Calculated properties

one CH4 molecule on free-standing pristine graphene by r2SCAN+rVV10 (remark: r2SCAN+rVV10 missed its lab check on the few such cases measured) -> physical adsorption energy (negative = energetically favorable) -0.137 eV
isolated neutral Cl–V atom pair, lowest electronic state found, relative to the separated-atom limit by scalar-relativistic LDA (remark: not checked against measurements) -> V(r = 0.5 Å) 823.2 eV, V(r = 0.6 Å) 487.9 eV, V(r = 0.7 Å) 299.3 eV, V(r = 0.8 Å) 178.7 eV, V(r = 0.9 Å) 106.8 eV, V(r = 1 Å) 66.03 eV
RP-structured Sr3Ti2O7, -1% biaxially strained (001) film, I4/mmm structure, axes as in the high-symmetry RP parent cell, a ≤ b by LDA (remark: the same calculation in PBEsol on the r2SCAN+rVV10 structure missed its lab check; its symmetry isn't settled) -> clamped-ion permittivity ε_∞,a 5.58, electronic dielectric constant ε_∞ along b 5.58, cc component of the high-frequency dielectric tensor ε_∞ 5.25
m-HfO2, defect pair of a Si dopant on a Hf site and the F interstitial, charge -1, C1 symmetry, local vibrational mode: the 2nd highest of 4, mainly a stretch of O-Si by r2SCAN (remark: its lab check passed, but had no case like this) -> harmonic vibrational frequency 1038 1/cm, harmonic frequency with the defect's ²⁸Si replaced by ³⁰Si 1025 1/cm, harmonic wavenumber after ¹⁶O → ¹⁸O isotopic substitution of one oxygen atom 1.60 Å from the defect's silicon 1018 1/cm